First-principles data

## oxidation of the Zn–Te bond in the ZnTe cluster model Zn(OH)(H2O)2-TeH by H2O2 in aqueous solution, 3 further explicit waters, etchant at 1 mol/L, multistep oxidation
B3LYP-D4/C-PCM results
remark: this method missed its lab check; the metal has fewer neighbors than in many solids, so may react far more easily than its film; the metal may hold too few waters; ωB97M-V's barriers on metals are below measured ones
Gibbs free energy rise ΔG (25 °C, between the two barrier-defining points of ωB97M-V): 72.5 kJ/mol